PbC2N2S2 (C2/c), neutral C vacancy, 28-atom cell / DFT-LDA / total spin magnetic moment of the cell: 2 μ_B / maximum site-projected spin moment: 0.975 μ_B